Computed values

crystal, symmetry, system, functional, result
ordered MgSn0.5Ge0.5O3, Cm, -0.5% biaxial strain parallel to (100), DFT (PBEsol), "E_strained − E_unstrained 0.444 meV atom⁻¹; average in-plane normal stress (+ tensile, − compressive) -1.001 GPa"
HfSnO4, Cmmm, +3% biaxial strain parallel to (001), DFT (PBEsol), "E_strained − E_unstrained 21.53 meV atom⁻¹; average in-plane normal stress (+ tensile, − compressive) 8.788 GPa"
PtPdNi2, C2/m, -1% uniaxial strain along [100], SevenNet-l3i5 (machine-learned potential), E_strained − E_unstrained 0.933 meV atom⁻¹; longitudinal stress in uniaxial tension (+) or compression (−) -2.219 GPa
AlGaAs2, P-4m2, -1.6% biaxial strain in the (001) plane, DFT (PBE), "E_strained − E_unstrained 4.233 meV atom⁻¹; average in-plane normal stress (+ tensile, − compressive) -1.815 GPa"